{"formula": "Mn substituting for Al at the metastable form of the Σ5 (310)[001] symmetric tilt grain boundary in θ-CuAl2", "case": "one solute atom per 0.91 nm²", "xc": "RPBE", "remark": "not checked against measurements", "segregation energy at the most stable site, relative to a substitutional site in bulk CuAl2 (negative = favorable segregation) [eV]": -0.44}